Computed values

O(2×2)/Ru(0001) surface with hcp-site O at 1/4 ML coverage, surface Ru atom (bonded to O and 9 Ru, and to Cl of the adsorbate; 1.1 Å below the adsorbate-free surface's top heavy atom) beside reacted SiMe2Cl2 (split into C2H6ClSi (on O and Ru) and Cl (on Ru)), coverage 0.99 × 10¹⁴ cm⁻² by PBEsol ΔSCF on r2SCAN+rVV10 geometries (remark: its lab check passed, but had no case like this; other products may be lower) -> Ru 3d5/2 BE (vs. EF, one-point calibration to experiment) 280.09 eV, Ru 3d5/2 BE shift from the substrate signal 0.10 eV